{"compound": "alpha-quartz SiO2", "space_group": "P3221", "system": "Re on Si's site, net spin 1 μB at charge 0 and 2 μB at charge -1, in a metastable form at charge -1", "method": "HSE06 hybrid DFT", "remark": "such values missed their lab check", "emission width at 0 K (hole capture at charge -1) [eV]": 0.63}
{"compound": "monoclinic HfO2", "space_group": "P21/c", "system": "Nb_Hf, net spin 1 μB at charge 0 and 2 μB at charge -1", "method": "DD-r2SCAN", "remark": "the host also self-traps holes; such values missed their lab check", "emission width at 0 K (hole capture at charge -1) [eV]": 0.56}
{"compound": "m-ZrO2", "system": "Ru_Zr, net spin 0 μB at charge -2 and 1 μB at charge -3", "method": "HSE06 hybrid DFT", "remark": "a lower electronic state was found; one charge is never the lowest (negative U); one vibration describes it poorly; the host also self-traps holes; such values missed their lab check", "emission width at 0 K (hole capture at charge -3) [eV]": 0.43}
{"compound": "beta-Si3N4", "system": "Si_i, net spin 1 μB at charge +3 and 0 μB at charge +2, in a metastable form at charge +2", "method": "HSE06 hybrid DFT", "remark": "such values missed their lab check", "emission width at 0 K (electron capture at charge +3) [eV]": 0.67}
{"compound": "4H-SiC", "space_group": "P63mc", "system": "vacancy of C next to a vacancy of Si, on the hexagonal site of Si and the quasi-cubic site of C, net spin 1 μB at charge +1 and 2 μB at charge 0", "method": "HISS", "remark": "the spin is unsure; may be a broken-symmetry spin state; such values missed their lab check", "emission width at 0 K (electron capture at charge +1) [eV]": 0.35, "emission width at 0 K (hole capture at charge 0) [eV]": 0.35}
{"compound": "wurtzite GaN", "space_group": "P63mc", "system": "V_Ga, net spin 0 μB at charge +1 and 1 μB at charge 0, in a metastable form at charge 0", "method": "HISS", "remark": "the spin is unsure; may be a broken-symmetry spin state; such values missed their lab check", "emission width at 0 K (electron capture at charge +1) [eV]": 0.42, "emission width at 0 K (hole capture at charge 0) [eV]": 0.43}
{"compound": "diamond cubic Si", "space_group": "Fd-3m", "system": "interstitial Nb, net spin 3 μB at charge +2 and 2 μB at charge +1", "method": "r2SCAN meta-GGA", "remark": "such values missed their lab check", "emission width at 0 K (electron capture at charge +2) [eV]": 0.10}
{"compound": "alpha-Al2O3", "system": "Br_O, net spin 2 μB at charge +3 and 1 μB at charge +2", "method": "HISS", "remark": "one charge is never the lowest (negative U); the spin is unsure; such values missed their lab check", "emission width at 0 K (electron capture at charge +3) [eV]": 0.75}